## cluster of 6 rhodium atoms on the otherwise adsorbate-free (110) face of rutile TiO2, unreacted with the surface
DFT-PBEsol results
remark: the same calculation in r2SCAN+rVV10 missed its lab check; the program warned about an electronic state; depends on the slab's thickness
energy of the heaped or upright form less the flat-lying form: -1.41 eV

## magnesium cluster containing 4 atoms, supported on tungsten(110), unreacted with the surface
DFT-PBEsol results
remark: the same calculation in r2SCAN+rVV10 missed its lab check
energy of the heaped or upright form less the flat-lying form: 1.60 eV